Simulation summary

Calculations on the band of the bend of OH bonded to Hf (mixed with the torsion of OH bonded to Si; the higher in wavenumber of 2 such; one mode per cell) at the reacting site after the step O-Hf(C5H5)(OH)2* + H2O → O-Hf(OH)3* + CpH (earlier: HfCp(NMe2)3 binds at O-H and loses NMe2 as HNMe2, then H2O replaces the grafted group's NMe2 with OH, releasing HNMe2 (twice)) on (101)-oriented alpha-cristobalite SiO2 with 4.9 Q3 Si-OH surface sites per nm² (1.6 nm² cell) with r2SCAN+rVV10 (remark: not checked against measurements; the product may have lower forms; less sure, as it couples to atoms that were held) yield an infrared band strength per cell for out-of-plane polarisation of 2.0 km/mol.